Calculated properties

At the level of a mean-field microkinetic model on RPBE//rev-vdW-DF2 (worse than guessing on published processes), thermal Rh ALD on a Rh(100) surface with MeCpRh(CHD) as precursor and O₃ as co-reactant (doses: 10 Pa for 2 s then 100 Pa for 10 s, with 5 s purges, chd: 1,3-cyclohexadiene) (remark: this model missed its lab check; the model has no sink for the precursor's carbon, so any that stays limits growth; saturation is unsure, as dense layers rebuild the surface; no growth of Rh, with solid RhO2 favoured; that may be false, as this functional puts deposition too far uphill) shows a net growth per cycle (GPC) of Rh at 100 °C of 0.0051 atoms/nm².